an O vacancy with added 2 H near the interface of monoclinic HfO2(001) on amorphous SiO2, 2.0 Å into the amorphous SiO2 from interface 1
functional: DFT (r2SCAN)
remark: one site in one model; shallow levels aren't counted; the passivant doesn't stay bonded at the defect
stable charge with the Fermi level at the VBM of monoclinic HfO2: 4 e
stable charge with the Fermi level at the CBM of monoclinic HfO2: 0.00 e